1. IrK<sub>4</sub>O<sub>5</sub> [P-1, No. 2]: DFT-r2SCAN average volume per atom 16.2 Å³/atom